When dolomite CaMgC2O6 (space group R-3, No. 148) is calculated with HSE06, the calculated E_g is 7.16 eV. When the (111) surface of Ru3Pt (space group Pm-3m) (8.8 Å film) is calculated with PBE, the electronic density of states near the Fermi level (within about 0.2 eV) is 1.329 states/eV per atom. When ThIrGa (space group P31m, No. 157) is calculated with PBEsol, the electronic density of states near the Fermi level (within about 0.4 eV) is 0.621 states/eV per atom. When a neutral vacant titanium site (VTi) in ZrTiS4 (space group P-3m1, No. 164) (24-atom host supercell) is calculated with SCAN (remark: doubtful: the moment doesn't fit the electron count, so bands are partly filled on this k-mesh), the net μ_spin per cell is 2.32 μB and the highest spin magnetic moment among all atomic sites is 0.301 μB.